Calculated properties

| Crystal | Case | Functional | Shortest bond from adsorbate N to surface Pt [angstrom] |
|---|---|---|---|
| N2H4 adsorbed on bare Pt(111) | coverage 0.94 per nm², intact | RPBE | 2.14 |